Computed values

compound	symmetry	method	result
C14H10Cu2N6O	Pc	r2SCAN+rVV10	n(N 2p) per atom summed over filled states 3.4; occupied N 2p band center relative to the valence band maximum -5.58 eV; n(H 1s) per atom summed over filled states 0.6; occupied H 1s band center relative to the valence band maximum -7.28 eV
Cd2Cl6Mg	C2/m	r2SCAN+rVV10 shifted to the HSE06 gap	real part of the refractive index at 589 nm with the electric field 38° off the a axis 1.80; refractive index nb at 589 nm 1.84; n at 589 nm along the indicatrix axis 48° from the crystallographic c axis 1.85